DFT results

A sheet of Bi2SeTe2 (two layers, parallel, Te over Se) was studied in PBE+D3(BJ), where its adhesion energy between the two layers equals 0.436 J/m2.